SrCu [P63/mmc], Zn substituting for Cu (site 2 of 2), 1 in 16 by PET-MAD-S 1.6 (machine-learned potential) -> ΔE_sub -0.28 eV